Calculated properties

Within r2SCAN+rVV10, MgS2O6F2 (P-3) is found to have a bulk modulus B_0 of 23 GPa.
Within DFT (r2SCAN), the strontium cobalt phosphide Sr5CoP4 (P21/m) is found to have a maximum local moment m_max of 1.87 Bohr magnetons, a μ_0M_s of 0.00 T and an E(lowest non-FM order) − E(FM) of -73 meV per magnetic atom.
Within hybrid DFT (HSE06), Li15Mn4O(PO4)3P4 (P2) is found to have a maximum local moment m_max of 4.21 Bohr magnetons, a μ_0M_s of 0.00 T and an E(lowest non-FM order) − E(FM) of -339 meV per magnetic atom.
the cesium barium arsenide CsBaAs (F-43m) was studied in DFT (r2SCAN), where its G equals 5 GPa and its Young's modulus equals 14 GPa.
Within DFT (r2SCAN), Zn2Fe2Tc2O9 (P-3c1) is found to have a ΔE_f of -1.63 eV atom⁻¹.
Within r2SCAN+rVV10, MgScSbO5 (C2/c) is found to have a theoretical electronic band gap of 3.81 eV.
Within HSE06+D3, Ag3CuTeS (P1) is found to have a theoretical electronic band gap of 0.37 eV.
CrSeI (Pmmn) was studied in r2SCAN+rVV10 fit to orders, where its width of the magnon spectrum from mapping the energies of magnetic orders onto a spin model equals 92 meV, its Curie-Weiss temperature from energy mapping equals 376 K, its Curie temperature T_C in the mean-field approximation (energy-mapping method) equals 376 K and its spin-wave stiffness constant from a fit to the energies of magnetic configurations equals 82 meV Å².
the V-Mn-Ni compound V4MnNi10 (Immm) was studied in DFT (r2SCAN), where its average volume per atom equals 11.1 Å3/atom.
MnScInAlO6 (P31m) was studied in DFT (r2SCAN), where its theoretical electronic band gap equals 0.86 eV.
La2CuSiN4 (P21/m) was studied in DFT (r2SCAN), where its magnetization M equals 0.12 μ_B/atom.
Within DFT (r2SCAN), the copper nickel aluminum sulfide Cu3Ni2Al3S8 (P1) (remark: the magnetic order is undecided) is found to have a maximum local moment m_max of 1.28 Bohr magnetons and a μ_0M_s of 0.00 T.
Pa2GeS (P4/mmm) was studied in DFT (r2SCAN), where its direction-averaged CLTE at 300 K (full QHA with r2SCAN) equals 7.2 ppm/K and its fraction of the positive contribution to thermal expansion canceled by modes with negative Grüneisen parameters at 300 K (r2SCAN) equals 4 %.
Within DFT (r2SCAN), NiB8 (R-3m) is found to have a magnetization M of 0.00 μ_B/atom.
Within DFT (r2SCAN), the (211) face of Ta-Mn-Al compound TaMnAl (Imma) is found to have an electron work function of 4.21 eV.
Within PBEsol+DMFT at 600 K with a fixed double counting, the manganese iron boride Mn3FeB2 (Fmm2) (double counting: fixed, bands: pbesol, kelvin: 600) is found to have a smaller of the magnetic-ion shares of the valence and conduction band edge states in DMFT, taken as 0 when no gap exists or a wide band sets it of 0.00 %.
Within DFT (r2SCAN), the scandium titanium sulfide Sc2TiS4 (Fd-3m) is found to have a magnetization M of 0.00 μ_B/atom.
The (10-12) surface of C14 Laves phase NbFe2 (P63/mmc) was studied in DFT (r2SCAN), where its electron work function equals 3.98 eV.
the iron aluminum silicide FeAlSi (P4/nmm) was studied in DFT (r2SCAN), where its average volume per atom equals 13.1 Å3/atom.
the calcium yttrium phosphide Ca2YP (Pnma) (no spin) was studied in DFT (r2SCAN), where its mass density equals 2.84 g/cm^3, its cohesive energy (E_coh) equals 3.64 eV atom⁻¹ and its DOS(E_F) equals 1.07 per eV per atom.
Within r2SCAN+rVV10, the sodium lithium strontium sulfide NaLi3Sr2S4 (P3m1) is found to have an E_hull (compound itself excluded from the hull) of 41 meV per atom.
the cobalt molybdenum nitride CoMoN2 (P63/mmc) was studied in DFT (PBEsol), where its average volume per atom equals 8.8 Å3/atom.
Within DFT (r2SCAN), the Sc-V-Fe compound Sc3VFe5 (R-3m) is found to have a magnetization M of 0.68 μ_B/atom.
Within DFT (r2SCAN), the (110) face of calcium titanium arsenide Ca4TiAs4 (P-43n) is found to have an ionisation energy of 3.22 eV.
Within r2SCAN+rVV10, As (R-3m) is found to have a mass density of 5.20 g/cm^3, an E_hull (compound itself excluded from the hull) of 7 meV per atom, a cohesive energy (E_coh) of 3.06 eV atom⁻¹ and a DOS(E_F) of 0.12 per eV per atom. Experiment gives As (α, R-3m) a density of 5.727 g/cm³ (293 K).
the manganese iron indium oxide MnFe3In4O12 (P-6m2) was studied in r2SCAN+U, where its G equals 73 GPa and its Young's modulus equals 193 GPa.
Within DFT (r2SCAN), the Fe-Ru-Rh-Sn compound Fe2Ru3RhSn2 (I-42d) is found to have a theoretical electronic band gap of 0.00 eV.
Within DFT (r2SCAN), the Nb-Fe-Co compound Nb2FeCo (C2/m) is found to have a ΔE_f of -0.06 eV atom⁻¹.
Within DFT (r2SCAN), ZnBe3P2N6 (P1) is found to have a cohesive energy (E_coh) of 4.99 eV atom⁻¹.
Within DFT (r2SCAN), the (12-1) surface of Cu4Ti3O8 (P2/m) is found to have a specific surface energy of 0.64 J m-2.
the zirconium tantalum germanide ZrTa2Ge3 (Pnma) was studied in DFT (r2SCAN), where its ΔE_f equals -0.30 eV atom⁻¹.
Within r2SCAN+U, CuCdO2 (I41/amd) is found to have an average volume per atom of 11.7 Å3/atom.